At the DD-PBE0 on HSE06 geometries level, C on O's site next to C on O's site in HfO2 (Pca21) (charge -1, spin 1/2, on the O site with 4 Hf at a mean 2.18 Å and the O site with 4 Hf at a mean 2.18 Å, about C1 symmetry, nucleus: Hf with 6 O at 2.05 to 2.27 Å and 1 C at 2.33 Å, 3.56 Å from the atom with the most spin) (remark: hardly checked against measurements for such a metal; the electron may be partly the host's own; the orbital term is left out, and may be large; the isotropic part lacks core polarization) shows an isotropic component of the ¹⁷⁷Hf hyperfine tensor of 76.4 MHz and a dipolar ¹⁷⁷Hf hyperfine coupling constant T (A∥ = a$_{iso}$ + 2T) of 4.21 MHz. According to CCSD(T)//ωB97X-D3(BJ), the protonolysis reaction Ta(OH)Br$_{4}$(g) + H$_{2}$O(g) → Ta(OH)$_{2}$Br$_{3}$(g) + HBr(g) (remark: the same calculation in ωB97M-V missed its lab check on activation energies; its basis overbinds saddles with such heavy atoms, so the barrier is probably too low) has an enthalpy of the singlet transition state relative to the separated reactants at 298 K of 0.3 kJ mol⁻¹. According to r²SCAN, zinc hopping between interstitial positions in trinickel silicide (Ni$_{3}$Si) (Pm-3m, cubic) (remark: not checked against measurements) has a barrier to migration parallel to the (001) plane of 0.74 eV, a migration energy for three-dimensional diffusion of 1.24 eV, a dissolution energy of Zn at the rate-limiting saddle point (reference: bulk zinc) of 4.67 eV, an E$_{int}$ − E$_{min}$, with E$_{int}$ for the true interstitial and E$_{min}$ for the lowest-energy form, on a host site of 0.61 eV and a direct interstitial hopping barrier (no intermediate substitutional configuration) of 1.04 eV. At the r²SCAN level, a Zn atom (bonded to 3 O; to 4 O without the defect; 1.68 Å from the defect) at an O vacancy (charge 0; the missing O was bonded to 4 Zn; nearest metals Zn at 1.6 Å, Zn at 1.6 Å, Zn at 1.7 Å, Zn at 2.1 Å and Ga at 3.5 Å) in a-InGaZnO (In:Ga:Zn = 5:1:6) (remark: not checked against measurements; a learned potential made the glass; with the core hole its sign may differ) shows a Zn 1s binding energy shift in the initial-state approximation, relative to the Zn mean in the pristine film of 0.64 eV and a change in the atom's initial-state Zn 1s binding energy on introducing the defect of 0.81 eV. According to ωB97X-D3(BJ), the protonolysis reaction SiHCl$_{3}$(g) + (CH$_{3}$)$_{3}$CNH$_{2}$(g) → SiHCl$_{2}$NHC(CH$_{3}$)$_{3}$(g) + HCl(g) has a new Si–N bond length in the first product of 1.69 Å, a first-product Mayer bond order for the newly created Si–N bond of 1.25, a partial atomic charge (Hirshfeld) on Si in product 1 of 0.37 e, a H-Cl distance (new bond, second product) of 1.28 Å and a Mayer bond order of the new H-Cl bond in the second product of 0.99. According to rev-vdW-DF2, MoHCp2Cl adsorbed on Mo(110) (remark: this method missed its lab check; an adsorbate's ring lies on the surface, and has nearly left its metal; some starts fell apart, so it may be short-lived) has an E$_{f}$ (vs. Mo(s), CH$_{4}$(g), HCl(g), H$_{2}$(g)) of 5.70 eV. According to r2SCAN+rVV10, the removal of one surface atom as In(g) on initially bare InP(110), after adsorbing 12.2 O per nm² (1.47 nm² cell) (remark: not checked against measurements; a rebuilt layer, which a real surface needn't reach; an upper bound) has a removal energy of the most easily removed site found, with surface species providing any ligands of 4.47 eV. At the r2SCAN on r2SCAN+rVV10 geometries level, a free-standing ZrO$_{2}$ slab (parent phase: monoclinic P21/c, orientation: (001), cation layers: 6) (2×1 lateral cell (54 Å²), no adsorbates, 2 substitutional Y at Zr sites and 1 V_O, dopants in the subsurface cation layer) (remark: not checked against measurements; includes a lasting rearrangement of the host) shows a solution energy relative to bixbyite Y$_{2}$O$_{3}$ and monoclinic ZrO$_{2}$ of -0.048 eV per Y and a Δ(E$_{vac}$,near − E$_{vac}$,far) on doping (faces near to and far from the dopants) of -0.57 eV. According to ωB97M-V/SMD//B3LYP-D4, the aqueous oxidation of the Si-P bond of SiH2(OH)-PH2 (a cluster model of phosphorus-doped silicon) by H2SO5 (nonconcerted oxidation, 3 additional explicit H₂O, 1 M preformed etchant complex) (remark: this method missed its lab check; in ωB97M-V/SMD it lies below a neighboring minimum, so is no barrier from that side) has a Gibbs energy ΔG at 25 °C of transition state 2 (2 hydrogen transfers) referenced to infinitely separated reactants of -317.4 kJ mol⁻¹ and a ΔG(TS4) vs. separated reactants (Si–P cleavage, 25 °C) of -345.3 kJ mol⁻¹. At the LAK on r2SCAN geometries level, a Ga atom (bonded to 4 O; 3.67 Å from the defect) at interstitial H (charge -1; as a hydroxyl; nearest metals Ga at 2.4 Å, Ga at 2.5 Å, Ga at 2.5 Å, Ga at 2.7 Å and Ga at 2.9 Å) in amorphous Ga-Zn oxide (Ga:Zn = 5:1) (remark: such values missed their lab check; a learned potential made the glass; metals trap two of the electrons; includes a lasting rearrangement of the glass) shows a ⁷¹Ga quadrupolar coupling constant C_Q of 12.6 MHz. According to rev-vdW-DF2, Zr(CH3NCH2)(N(CH3)2)2Cp adsorbed on Al-terminated D023-ZrAl3(110) has a shortest interfacial Zr–Al bond, adsorbate Zr to surface Al of 3.08 Å, a shortest interfacial C–Al bond, adsorbate C to surface Al of 2.08 Å, a shortest interfacial N–Al bond, adsorbate N to surface Al of 2.00 Å, a maximum Zr–C bond distance in the adsorbate of 2.88 Å, a maximum Zr–N bond distance in the adsorbate of 2.41 Å and a maximum C–N bond distance in the adsorbate of 1.49 Å. At the r²SCAN level, an In atom (bonded to 6 O at 2.05 to 2.52 Å) in indium gallium oxide (amorphous, 2 In per 1 Ga) (no defects, quench #8) (remark: such values missed their lab check, which had only other elements; a learned potential made the glass) shows a ¹¹⁵In quadrupolar coupling constant C_Q of 340 MHz and an asymmetry parameter of the nuclear quadrupole interaction of 0.38. According to r2SCAN+rVV10, the reaction Al-O + H2O → Al-OH + H-O of one molecule with one Al-O bond in amorphous LaAlO3 (at one 1.73 Å bond picked as typical, with the attacked Al bonded to 4 O, and the leaving O to 2 Al and 2 La at angles of 84°, 118° and 131° to the bond, at the transition state) (remark: a learned potential made the glass; other bonds change too; the attacked bond doesn't fully break) has an imaginary frequency ω$_{i}$ of the unstable mode in an otherwise rigid glass of 205 cm⁻¹, an interatomic distance from the attacked Al center to the leaving-group O of 1.86 Å, an interatomic distance from the attacked Al center to the O of the reacting molecule of 2.02 Å, a distance between the O of the molecule and the transferred H of 2.27 Å and a r(leaving O···transferred H) of 0.97 Å. At the r²SCAN level, an O atom (bonded to 3 In and 1 Ga; 3.69 Å from the defect) at an O vacancy (charge +2; the missing O was bonded to 1 In, 2 Ga and 1 Zn; nearest metals In at 2.4 Å, Ga at 2.5 Å, Zn at 2.7 Å, Ga at 2.8 Å and Zn at 3.2 Å) in amorphous In-Ga-Zn oxide (In:Ga:Zn = 1:4:1) (remark: such values missed their lab check; a learned potential made the glass; includes a lasting rearrangement of the glass) shows a ¹⁷O NMR quadrupolar coupling parameter C_Q of 2.98 MHz and an asymmetry parameter of the nuclear quadrupole interaction of 0.26. According to r2SCAN+rVV10, wurtzite ZnO:Sn with 2.08% cation-site substitution and 2.08% of cation sites vacant for charge compensation (zero external stress, random alloy modelled by one Zn$_{46}$SnO$_{48}$ SQS) (remark: not checked against measurements) has an electromechanical coupling coefficient k_t² of 12.0 %. At the PBEsol on r2SCAN geometries level, Ru migration by the vacancy mechanism in Ni2Al3 (P-3m1) (on Al's site, paired with a vacancy of Al) shows a μ(Ru) at the transition state of 0 μ_B. According to HSE06 on r2SCAN geometries, a Zn atom (neighbours O at 1.86, 1.97 and 2.12 Å; H at 1.78 Å; nearest metal In at 3.02 Å; 1.78 Å from the defect) at an O vacancy holding one H (charge 0; as H on metal; the missing O was bonded to 1 In, 1 Ga and 2 Zn; nearest metals Ga at 2.0 Å, Zn at 2.2 Å, In at 2.3 Å, Zn at 2.4 Å and In at 3.5 Å) in am-InGaZnO$_{4}$ (remark: not checked against measurements; a learned potential made the glass; it may ionize in a larger cell; the isotropic part lacks core polarization; this form is never the stable one in HSE06) has an isotropic value of the ⁶⁷Zn hyperfine A tensor of 13.9 MHz, a ⁶⁷Zn hyperfine coupling A$_{xx}$ (smallest-magnitude principal value) of 12.5 MHz, an intermediate-magnitude ⁶⁷Zn A-tensor principal component of 12.9 MHz and a largest-magnitude principal value of the ⁶⁷Zn hyperfine tensor of 16.4 MHz. At the ωB97X-D3(BJ) level, the gas-phase abstraction Co(acac)2 + O → Co(CH3C(O)CHC(CH2)O)(acac) + OH (acac: acetylacetonate) shows an activation entropy at 298 K and 1 bar (from separated reactants, sextet path) of -129.3 J/(mol K) and a zero-point contribution to the activation enthalpy (from separated reactants, sextet path) of -12.1 kJ/mol. At the r2SCAN+rVV10 level, the band of the C-C stretch of CH bonded to two C and Ru (mixed with the bend of CH bonded to two C and Ru; the higher in wavenumber of 2 such; 2 modes per cell) at the reacting site before the step O-Ru(C5H5)* + H2O + H2O → O-Ru(OH)* + CpH + H2O (earlier: RuCp2 binds at O-H and loses Cp as CpH) on alpha-cristobalite SiO$_{2}$ (101) surface carrying 4.9 × 10¹⁴ single silanols/cm² (in-plane cell area of 1.6 nm²) shows a mean length of the bonds involved in the stretch of 1.436 Å, a Cartesian force constant of the bonded pair projected onto the bond axis of 27.5 eV/Å² and a contribution of the assigned motion to the band of 80 %. At the r2SCAN on HSE06 geometries level, a complex of carbon on the nitrogen site and oxygen on the nitrogen site in h-boron nitride (P6$_{3}$/mmc, hexagonal) (at the measured lattice, charge +1, spin 1/2, about Cs symmetry, nucleus: N with 3 B at 1.42 to 1.46 Å, 2.52 Å from the atom with the most spin) (remark: in a test radical the isotropic part was over 25% off the all-electron value) shows an a$_{iso}$(¹⁴N) of 1.82 MHz and a dipolar hyperfine coupling T of ¹⁴N (A∥ = A$_{iso}$ + 2T) of 1.64 MHz. According to HSE06//r2SCAN+rVV10, Ge(111), with one Cl on each top Ge atom, after adsorbing 0.8 O per nm² (1.25 nm² cell) (remark: a rebuilt layer, which a real surface needn't reach; r2SCAN+rVV10 missed its lab check on level shifts) has an E$_{v}$ of the slab's upper half relative to E$_{vac}$ of -6.48 eV and a conduction band minimum of the slab's upper half relative to vacuum of -5.31 eV. At the r2SCAN on PBEsol geometries level, randomly distributed Sn_Ru substitutional defects in ruthenium (Ru) (P6$_{3}$/mmc, hexagonal) (3.1 for every 100 atomic sites of the perfect crystal) shows an approximate relative contribution of ruthenium to the PDOS at E$_{F}$ of 99 % and an approximate relative contribution of tin to the PDOS at E$_{F}$ of 1 %. At the HSE06 on r2SCAN geometries level, an O atom (bonded to 2 Ga and 2 Zn; 3.91 Å from the defect) at an O vacancy holding one H (charge -1; as H on metal; the missing O was bonded to 2 In and 2 Ga; nearest metals Ga at 1.8 Å, In at 2.4 Å, Ga at 2.5 Å, In at 3.1 Å and In at 3.3 Å) in a-InGaZnO (In:Ga:Zn = 2:3:1) (remark: such values missed their lab check; a learned potential made the glass; it may ionize in a larger cell; metals trap two of the electrons, and in HSE06 such forms are almost never as stable as charge +1) shows a ¹⁷O NMR quadrupolar coupling parameter C_Q of 3.98 MHz. According to ωB97X-D3(BJ), gaseous triplet CuHCpCl (remark: a species has a lower, rearranged form; a species is a high-lying triplet, not what would really form) has a μ of 5.15 D. According to r2SCAN+rVV10 + harmonic transition-state theory on rescaled r2SCAN geometries and vibrations, boron hopping between interstitial positions in niobium trialuminide (NbAl$_{3}$) (I4/mmm, tetragonal) (near-isotropic diffusion, value for the slowest direction) (remark: not checked against measurements) has a base-10 logarithm of the diffusivity D (m²/s) at 100 °C of -37.5, a base-10 logarithm of the diffusivity D (m²/s) at 400 °C of -23.0, a base-10 logarithm of the diffusivity D (m²/s) at 800 °C of -16.5, an apparent activation energy of the diffusion coefficient at 400 °C of 2.41 eV and a log₁₀[D₀/(m² s⁻¹)] at 400 °C of -4.9. According to rev-vdW-DF2, the reaction RuCp2* + H* → Ru(Cp)* + CpH* on Al/Ru-terminated RuAl(110) (remark: this method missed its lab check; the path may rise further; a lower path, on which other bonds change too, may exist; only an estimate, as no saddle converged) has an energy barrier measured from the isolated adsorbed reactants of 1.07 eV. At the HSE06 level, interstitial F in amorphous Ga-Zn oxide (Ga:Zn = 1:2) (Fermi level at the conduction band minimum, against ½F2) (remark: a learned potential made the glass; not checked against measurements) shows a formation energy standard deviation among defect sites, charge -1 of 0.28 eV. At the rev-vdW-DF2//r2SCAN+rVV10 level, the reaction PH3(g) → PH2* + H* (dissociative adsorption) at two top atoms that face each other across a trough (bare Si and bare Si) on otherwise H-passivated Si(110) surface (A = 1.25 nm² per surface cell) (remark: not checked against measurements) shows an E$_{ads}$ before reaction (negative = bound) of -1.04 eV and a ΔE$_{rxn}$ from the separated reactants to the product of -2.48 eV. At the rev-vdW-DF2 level, H-substituted Rh(110) (one host atom replaced in the top layer) (H at the side of the vacancy, vacancy formation included) shows a h_H above the clean-surface top atomic plane of 0.26 Å, a H displacement from the ideal lattice site of 1.56 Å, a distance between H and the closest Rh atom of 1.75 Å, a net charge on hydrogen (Bader partitioning) of -0.13 e and a Δr$_{max}$ (host atoms) of 0.07 Å. According to optB88-vdW//rev-vdW-DF2, SiHCH$_{3}$* dissociation to CH$_{3}$* and SiH* on the mixed Ni/Si termination of NiSi(010) (b < a < c setting) (remark: the same calculation in rev-vdW-DF2 missed its lab check) has a reaction barrier measured from the adsorbed reactant of 0.90 eV. At the HSE06 (partly with r2SCAN force constants) + T-matrix and Boltzmann transport level, a vacancy on O's site in monoclinic ZrO2 (P21/c) (fourfold O site, charge +2, no free-carrier scattering, 1e20 defects/cm³, averaged over directions) (remark: the same calculation in r2SCAN missed its lab check on dopants that give free carriers; the defect's scattering is probably a little low; the host's anharmonic force constants fit less well than usual; a lower structure may have been missed; this charge state may not be the stable one) shows a phonon thermal conductivity at 200 K of 12.7 W m⁻¹ K⁻¹. According to PBEsol on r2SCAN geometries, a single interstitial Bi atom in a-TaB$_{2}$ (relaxed from the largest voids, site-averaged) (remark: not checked against measurements; a learned potential made the glass) has an E$_{sol}$ (ref. bulk Bi) of 4.58 eV.